CH3 adsorbed on Al-terminated θ-CuAl2(001) was studied in r²SCAN+rVV10//rev-vdW-DF2 (remark: the same calculation in rev-vdW-DF2 missed its lab check on binding energies), where its Gibbs adsorption energy within the harmonic approximation at 200 °C and 10 Pa equals -0.95 eV, its Gibbs adsorption energy within the harmonic approximation at 300 °C and 10 Pa equals -0.73 eV and its Gibbs adsorption energy within the harmonic approximation at 400 °C and 10 Pa equals -0.51 eV.